Computed values

| crystal | space group | functional | K_0 [GPa] |
|---|---|---|---|
| Ge3Te2Se | P-3m1 | r2SCAN+rVV10 | 59 |